RS-DDH run on SrSnO3 [Imma, No. 74], biaxial ε_∥ = +2%, (100) plane finished: calculated band gap = 3.6 eV [observed: unstrained SrSnO3 (Pnma): band gap 3.93 eV]